Computed values

formula	functional	ionization threshold energy for electrons [eV]
1.7-micron-thick In4AsP3 with 1E15/cm³ doping	golden-rule ionisation rates on PBE orbitals with energies matched to HSE06	3.53
1.45 µm of Al3GaSb4, doped to 1e15 cm⁻³	golden-rule ionisation rates on PBE orbitals with energies matched to HSE06	2.88
1-micron-thick In2AsP with 2E15/cm³ doping	golden-rule ionisation rates on PBE orbitals with energies matched to HSE06	3.47
doped GaIn3P4 (2.2e16 cm⁻³, 1.4 µm thick)	golden-rule ionisation rates on PBE orbitals with energies matched to HSE06	3.45